| crystal | space group | system | method | result |
|---|---|---|---|---|
| CrB-type CaSi | - | (001) facet, 9.7 Å film | PBE+rVV10L | work function 3.49 eV |
| LuAl3 | P63/mmc | - | PBEsol | density of states within about 0.2 eV of the Fermi level 0.420 states/eV per atom |